With r²SCAN+rVV10 shifted to the HSE06 gap, we obtain for C6H12MnN8O4 (P-1, no. 2) a refractive index (589 nm, nearly ⊥ bc plane) of 1.69, an index of refraction at 24° to the b-axis for a wavelength of 589 nm of 2.06 and an index of refraction at 589 nm for light polarized 51° from the c-axis of 3.05.
Calculations on Ti3O5 (C2/m, no. 12) with r²SCAN+U shifted to the HSE06 gap yield a refractive index along the b axis at 589 nm of 2.36, a refractive index for 589 nm light polarised at an angle of 29° to the a-axis of 2.99 and an index of refraction at 589 nm for light polarized 31° from the c-axis of 3.69. In experiments on Ti3O5 (C2/m), the refractive index is 2.32 (at 589 nm, greatest principal value).